Calculated properties

PBEsol ΔSCF on r2SCAN+rVV10 geometries run on pristine am-InGaZnO4 surface, surface Ga atom (bonded to 4 O, and to N of the adsorbate; 1.7 Å below the adsorbate-free surface's top heavy atom) beside intact adsorbed ZrCp(NMe2)3, adsorbed at a surface density of 0.86 × 10¹⁴ per cm² (remark: its lab check passed, but had no case like this; one small patch, and a learned potential made the glass; at best metastable, as a reacted form is lower) finished: Ga 2p3/2 binding energy shift relative to the substrate peak = -0.21 eV